At the PBEsol on HSE06 geometries level, O on P's site next to O on P's site in zinc-blende InP (F-43m) (charge +1, spin 1/2, about Cs symmetry, nucleus: In with 1 O at 2.43 Å and 2 P at 2.62 Å, with the most spin) (remark: this charge is never the stable one; the isotropic part lacks core polarization) shows an isotropic ¹¹⁵In hyperfine coupling a of 3371 MHz and an axial ¹¹⁵In hyperfine coupling b (A∥ = a + 2b) of 64.1 MHz. At the r²SCAN ΔSCF level, the Ag$_{\mathrm{Zn}}$–Mg$_{\mathrm{Zn}}$ complex in B4 zinc monoxide (charge -1, atom: Ag with 4 O at 2.28 to 2.30 Å, part of the defect) (remark: such values missed their lab check, which had only other elements) shows a core-level Ag 3d binding-energy shift (relative to Ag on Zn's site at charge -1) of 0.05 eV, an initial-state part of the Ag 3d shift (relative to Ag on Zn's site at charge -1) of 0.04 eV and a final-state (screening) part of the Ag 3d shift (relative to Ag on Zn's site at charge -1) of 0.01 eV. At the rev-vdW-DF2//r²SCAN+rVV10 level, the reaction O-Ti(OMe)3* + H2O → O-Ti(OH)(OMe)2* + MeOH (co-reactant's ligand exchange; following O-H* + Ti(OMe)4 → O-Ti(OMe)3* + MeOH; the grafted Ti is bonded to one O and one OH of the surface) on hydroxylated α-cristobalite SiO$_2$(101) (single silanols, 4.9 OH/nm²) (1.63 nm² cell) (remark: not checked against measurements) shows an adsorption energy before reaction (negative if bound) of -0.72 eV, a reaction energy (from the separated reactants to the separated products) of 0.13 eV, a reaction energy (from the separated reactants to the separated products, at the best site found) of 0.14 eV, a reaction energy (from the separated reactants to the adsorbed products, before desorption) of -0.57 eV and a desorption energy of the gaseous product of 0.71 eV. According to rev-vdW-DF2, adsorbed SiH$_2$Cl$_2$ on the mixed Ni/Si-terminated (111) surface of NiSi with an ethylcyclopentadienyl (EtCp) precoverage of 1.9 per nm² (1.54 nm² cell) (remark: an adsorbed state may be short-lived) has a Cl-Si bond length within the adsorbate of 2.06 Å and a Si-H bond length within the adsorbate of 1.48 Å. At the r²SCAN+rVV10 level, the band of the C-H stretch of CH3 bonded to Si and W (the lower in wavenumber of 2 such; 2 modes per cell) at the reacting site after the step SiMe3(NMe2) → SiMe3* + NMe2* on bare tungsten (110) substrate (1.1 nm² cell) (remark: the product may have lower forms) shows a mean length of the stretching bonds of 1.129 Å and a Cartesian force constant between the bond's two atoms (along the bond) of 20.5 eV/Å². At the ωB97X-D3(BJ) level, the transition state for conversion of TiCl$_3$F and HCl into TiCl$_4$ and HF by homogeneous vapor-phase protonolysis (singlet path) shows a H-F distance (forming bond) of 1.17 Å and a H-F Mayer bond order (forming bond) of 0.42. At the RPBE + transition-state theory with a kT/h prefactor level, an In dangling bond (back-bonded to two P and one O) near the Al$_2$O$_3$/In-terminated InP(001) interface (0.5 Å into the InP from interface 1, the upper cation-terminated (001) face of InP against Al2O3, total charge 0, reaction: In• + HCl → In-Cl + H) (remark: one path at one site in one model; the released atom ends up bonded, not free; a higher saddle may be missing; not checked against measurements) shows a log10 of the zero-point-corrected forward rate per second (at 125 °C) of 7.7 and a log10 of the zero-point-corrected forward rate per second (at 400 °C) of 10.1. At the r²SCAN + defect scattering theory level, C on Si's site near Si on Ti's site in pentatitanium trisilicide (Ti$_5$Si$_3$) (P6$_3$/mcm) (replacing one 4d Ti atom) (remark: not checked against measurements; only the initial slope, as a whole at.% may add far less; probably only metastable against splitting into two defects) shows a residual resistivity in the dilute limit (averaged over directions) of 110 μΩ cm per at.%, a residual resistivity in the dilute limit (along a) of 128 μΩ cm per at.% and a residual resistivity in the dilute limit (along c) of 74.6 μΩ cm per at.%. According to harmonic transition-state theory on r²SCAN+rVV10//rev-vdW-DF2, the surface reaction ZrI$_4$* + SiI$_3$* → ZrI$_3$* + SiI$_4$* on an Si-terminated (021) slab of ZrSi$_2$ (axes c < a < b) (remark: the same calculation in rev-vdW-DF2 missed its lab check on barriers; a lower path, on which other bonds change too, may exist; the barrier may be far too high, as the top wasn't joined to the reactant; no saddle, as the path falls straight to the products; further bonds break past the saddle) has a log10 of the forward rate constant in s⁻¹ (200 °C, per site at unit coverages) of 7.7, a log10 of the forward rate constant in s⁻¹ (300 °C, per site at unit coverages) of 8.7, a log10 of the forward rate constant in s⁻¹ (400 °C, per site at unit coverages) of 9.3 and a log10 of the backward rate constant in s⁻¹ (300 °C, per site at unit coverages) of 13.1. According to r2SCAN, the Hf$_{\mathrm{Al}}$–V$_{\mathrm{N}}$ complex in 2H-aluminium nitride (net spin 2 μB at charge 0 and 1 μB at charge -1) (remark: such values missed their lab check) has a relaxation energy (charge 0, from the geometry of charge -1) of 0.68 eV, a Huang Rhys factor (charge 0, from the geometry of charge -1) of 11, an effective phonon energy (charge 0, along the 0/-1 configuration coordinate) of 51 meV, a relaxation energy (charge -1, from the geometry of charge 0) of 0.67 eV, a Huang Rhys factor (charge -1, from the geometry of charge 0) of 11 and an effective phonon energy (charge -1, along the 0/-1 configuration coordinate) of 51 meV. At the DD-r²SCAN level, the Hf$_{\mathrm{Al}}$–V$_{\mathrm{Al}}$ complex in theta-aluminum(III) oxide (in its lowest form at each charge) (remark: the spin is unsure; not checked against measurements) shows a relaxation volume (charge 0) of 6.7 Å³. At the r²SCAN+rVV10 level, interstitial O near the interface of amorphous Al2O3 on monolayer MoS2 (5.5 Å into the amorphous Al2O3 from interface 1, bonded to 2 Al + 1 O at charge +1, bonded to 3 Al at charge -2) (remark: one site in one model; not converged with the cell's size; its depth differs with its charge; the same calculation in HSE06 missed its lab check) shows an effective correlation energy U (charge -1) of -0.15 eV. At the RPBE//r²SCAN+rVV10 level, a rearranged form of fluorinated hexagonal La2O3(0001), with F, after adsorbing 0.8 HF per nm² (1.20 nm² cell) (remark: a rebuilt layer, which a real surface needn't reach) shows a shift of the vacuum level from the unmodified surface (against the potential deep in the slab) of -0.24 eV. According to r2SCAN, metallic silver (Ag) (Fm$\bar{3}$m) (in tension along [111], other stresses relaxed) has a stiffness of the softest long-wavelength acoustic wave (at 5% tensile strain) of 9.1 GPa and a stiffness of the softest long-wavelength acoustic wave (at 7.5% tensile strain) of 3.9 GPa. According to PBEsol, Pd(ads) on the MnP-type PdSi(001) surface (Si termination) (ideal cut, lowest-energy termination) (remark: not checked against measurements; its lowest form is 2 × Si vacancy plus 2 × Si adatom plus Pd adatom; a lower form of the defect may exist; may depend on the cell's size; may not be converged with the cell's size; this ideal face wouldn't be stable in equilibrium) has an effective formation energy (against the bulk, stoichiometric crystal at 300 °C) of -1.51 eV. At the LC-ωPBE-D3(BJ)/SMD//B3LYP-D4 with no outer waters and a literature proton hydration energy level, the reduction [WO$_2$F$_2$(OH)$_2$]²⁻ + e⁻ = [WO$_2$F$_2$(OH)$_2$]³⁻ in aqueous solution (remark: the same calculation in ωB97M-V/SMD missed its lab check; the method's mean absolute error on like measurements is 0.44 V) shows a standard reduction potential vs SHE of -2.19 V.